DFT results

* Sc2ZrN3 [P-3m1, no. 164]: rMS-RPBEl formation energy from the elements -1.8 eV/atom
* Hg2MnZnS2Se2 [P1, no. 1], +1.5% biaxial strain in the (001) plane: HSE06 calculated VBM–CBM gap 1.3 eV
* VW [Amm2], on the lattice of TiW: r²SCAN calculated VBM–CBM gap 0.0 eV
* Cs3Rb2CuSb2 [R-3m, no. 166]: SevenNet-0+D3(BJ) (machine-learned potential) formation energy from the elements -0.3 eV/atom
* Li2BaSnTe2Se2 [Fmm2, no. 42], on the lattice of Li2SrSnTe2Se2: PBEsol (remark: doubtful) ε(0) 12
* Ag2HgGeTe4 [I-42m]: HSE06 average volume per atom 32 Å³ per atom
* KRb3Pt2H4 [P-4m2]: PBEsol ε(0) 7
* Rb2Li2CaZnSe4 [C222, no. 21], +3.38% shear strain between [010] and [001]: PBEsol+D3(BJ) strain energy E_s 0.995 meV per atom, τ_shear 0.380 GPa